{"compound": "trigonal cesium nonachlorodibismuthate", "space_group": "P-3m1", "method": "DFT (r2SCAN)", "V/N [Å³ per atom]": 34.7}
{"compound": "full-Heusler Ba2HgSn", "method": "DFT-PBE", "calculated Eg [eV]": 0.05}